tetragonal Ca2BiAs (P4/mmm) by WC (remark: doubtful: it includes the strain energy of another functional's geometry) -> formation energy -0.89 eV per atom
tetragonal TiAgAl2 (P4mm) by PBEsol -> formation energy -0.13 eV per atom